Calculated properties

Y12Co35AgB24 in Cmmm, no. 65 was studied in DFT-r2SCAN, where its average volume per atom equals 10.9 Å³/atom.